Computed values

- AlZr2N MAX phase: r²SCAN spin polarisation of the current, negative for the minority spin 0.00 %, lowest plasma frequency of any direction 3.77 eV, highest plasma frequency of any direction 4.27 eV, resistivity times mean free path 16.1 10⁻¹⁶ Ω m², resistivity times mean free path, along the best axis 15.8 10⁻¹⁶ Ω m², resistivity times mean free path, along the worst axis 16.6 10⁻¹⁶ Ω m²